Simulation summary

Compound  Symmetry  Theory  Band gap pressure coefficient [meV/GPa]  Computed ∂Eg/∂(ln V) [eV]  Computed dE_g^dir/d ln V [eV]  Modulus of hydrostatic compression [GPa]
brownmillerite-type Sr2In2O5  -  r2SCAN  12.4  -1.37  -1.37  110
Mg2CdTe3  #9  r2SCAN+rVV10  106  -4.21  -4.21  39.8